## Ba2LaRuO6 (barium lanthanum ruthenium oxide) (R-3)
HSE06 results
remark: not the ground state
calculated VBM–CBM gap: 2.23 eV

## Ti2AgCuAl2 (P-6m2)
HSE06 results
calculated VBM–CBM gap: 0.00 eV

## TeAsCl (P63mc)
GAM results
calculated VBM–CBM gap: 1.25 eV

## Ta-Al compound TaAl (P213)
LDA results
calculated VBM–CBM gap: 0.00 eV
observed: TaAl (phase not stated): band gap 0 eV (metallic, no gap)

## 2H-ScCuO2 (P63/mmc), -1% uniaxial strain along [0001]
DD-r2SCANH results
calculated VBM–CBM gap: 4.09 eV
observed: unstrained ScCuO2 (phase not stated): optical gap 3.3 eV

## ordered Ga0.4Al0.6P0.4Sb0.6 (R3m), at p = 1.5 GPa
r2SCAN+SOC results
calculated VBM–CBM gap: 0.61 eV

## ZnSc2O (zinc scandium oxide) (R3m), at the lattice parameters of MgSc2O
HSE06 results
calculated VBM–CBM gap: 0.00 eV

## ordered LaZnAl0.5Ga0.5 (Cm)
HSE12s results
calculated VBM–CBM gap: 0.00 eV

## Ir-Ni compound IrNi5 (Cmmm), biaxially strained by -2.25% in the (010) plane, cell otherwise fixed
PBEsol results
calculated VBM–CBM gap: 0.00 eV

## V2MoO8 (vanadium molybdenum oxide) (Cmm2), (001) in-plane biaxial strain of +2%
PBEsol+U results
calculated VBM–CBM gap: 1.09 eV

## Mg-Hf-Ni-Pd compound Mg3Hf3NiPd5 (Cmm2), at p = 4 GPa
HSE12s results
calculated VBM–CBM gap: 0.00 eV

## Ba2C (barium carbide) (P4/nmm)
r²SCAN results
calculated VBM–CBM gap: 0.00 eV